Calculated properties

1. Ba2MnAs2O8 in P-1, no. 2, neutral vacant oxygen site (Va_O) (site 2 of 4), cell size N_atoms = 26: DFT-HSE06 mean outward shift of the defect site's first shell of neighbours -0.157 Å, largest shift of a host atom 0.431 Å